DFT results

At the r²SCAN level, an O atom (bonded to 1 In, 2 Ga and 1 Zn; to 2 Ga and 1 Zn without the defect; 3.46 Å from the defect) at interstitial H (charge -1; as a hydroxyl; nearest metals Ga at 2.5 Å, In at 2.8 Å, Zn at 3.1 Å, Ga at 3.2 Å and Zn at 5.4 Å) in low-density amorphous InGaZnO4 (5.24 g/cm³) (remark: such values missed their lab check; a learned potential made the glass; it may ionize in a larger cell; metals trap two of the electrons, and in HSE06 such forms are almost never as stable as charge +1; includes a lasting rearrangement of the glass) shows a ¹⁷O C_Q of -3.98 MHz and an electric-field-gradient (EFG) asymmetry η of 0.55.